| crystal | case | functional | remark | result |
|---|---|---|---|---|
| wet-etch step in which aqueous H₃PO₄ breaks the Si-O bond of the arsenic-doped oxide model SiF₃-OAs(OH)₂ | 3 additional explicit waters, etchant concentration 1 mol/L, associative mechanism, alternative to the lowest-energy path located | r²SCAN-D4/SMD//B3LYP-D4 | this method missed its lab check | Gibbs energy barrier at 25 °C (largest rise from the reactants or any minimum reached first) 54.6 kJ/mol |
| the aqueous cleavage of the Si-N bond of Si(NHSiH3)2F-NHSiH3 (a cluster model of silicon nitride) by HF | 3 further explicit waters, etchant at 1 mol/L, associative path | ωB97M-V/SMD//B3LYP-D4 | this method missed its lab check; ωB97M-V's Si-N barriers are far below those from measured etch rates | Gibbs energy barrier at 25 °C (largest rise from the reactants or any minimum reached first) 48.0 kJ/mol; log10 of the Eyring rate per bond in s⁻¹ (25 °C, 1 mol/L of etchant) 4.4; log10 of the second-order Eyring rate constant per bond in L mol⁻¹ s⁻¹ (25 °C, dilute limit) 4.4 |
| aqueous cleavage of the B-N bond of B(OH)2-NHB(NH2)2 (a cluster model of boron nitride) by water | neat H₂O, associative path, 3 added explicit H₂O | DLPNO-CCSD(T)/CBS//B3LYP-D4 plus ωB97M-V/SMD solvation | this method missed its lab check | Gibbs energy barrier at 25 °C (largest rise from the reactants or any minimum reached first) 101.3 kJ/mol; log10 of the Eyring rate per bond in s⁻¹ (25 °C, in pure water) -5.0 |
| the aqueous cleavage of the Si-Ge bond of Si(GeH3)2F-GeH3 (a cluster model of SiGe) by water | 3 further explicit waters, in pure water, associative path | r²SCAN-D4/SMD//B3LYP-D4 | this method missed its lab check; ωB97M-V's barriers for Ge and SiGe are far above those from measured etch rates | Gibbs energy barrier at 25 °C (largest rise from the reactants or any minimum reached first) 79.0 kJ/mol; log10 of the Eyring rate per bond in s⁻¹ (25 °C, in pure water) -1.0 |
| Ge–Ge bond oxidation in GeH₂(GeH₃)-GeH₃ (a germanium cluster model) by H₂SO₅ in aqueous solution | 3 more explicit waters, c(etchant) = 1 mol/L, etchant preassembled, oxidation in one step | ωB97M-V/C-PCM//B3LYP-D4 | this method missed its lab check; B3LYP-D4 and ωB97M-V disagree, so the saddle may be misplaced; probably too high, as this functional overestimates saddles with a long O-O bond; ωB97M-V's barriers for Ge and SiGe are far above those from measured etch rates | Gibbs energy barrier at 25 °C (largest rise from the reactants or any minimum reached first) 163.7 kJ/mol; log10 of the Eyring rate per bond in s⁻¹ (25 °C, 1 mol/L of preassociated etchant) -15.9 |
| Si-N hydrolysis in SiF₃-NHSiH₃ (SiN cluster model, aqueous, ethylenediamine-assisted) | 3 additional explicit water molecules, 1 M etchant, associative mechanism | ωB97M-V/C-PCM//B3LYP-D4 | this method missed its lab check; another path, with a much lower barrier, may be taken instead; ωB97M-V's Si-N barriers are far below those from measured etch rates | Gibbs energy barrier at 25 °C (largest rise from the reactants or any minimum reached first) 43.0 kJ/mol; log10 of the Eyring rate per bond in s⁻¹ (25 °C, 1 mol/L of etchant) 5.3 |
| aqueous-phase acidic hydrolysis of the silicon–nitrogen bond by H₃O⁺ in silicon nitride modeled as the SiH(OH)₂-NHSiH₃ cluster | 3 additional explicit water molecules, 1 M etchant, associative mechanism | ωB97M-V/SMD//B3LYP-D4 | this method missed its lab check; the vibrations don't confirm a saddle; ωB97M-V's Si-N barriers are far below those from measured etch rates | Gibbs energy barrier at 25 °C (largest rise from the reactants or any minimum reached first) 38.1 kJ/mol; log10 of the Eyring rate per bond in s⁻¹ (25 °C, 1 mol/L of etchant) 6.1; log10 of the second-order Eyring rate constant per bond in L mol⁻¹ s⁻¹ (25 °C, dilute limit) 6.1 |
| aqueous cleavage of the Si-Si bond of SiH(OSiH3)(SiH3)-SiH3 (a cluster model of silicon's native oxide) by water | +3 explicit H2O, pure H2O, associative, not the lowest path found | r²SCAN-D4/SMD//B3LYP-D4 | this method missed its lab check | Gibbs energy barrier at 25 °C (largest rise from the reactants or any minimum reached first) 102.7 kJ/mol |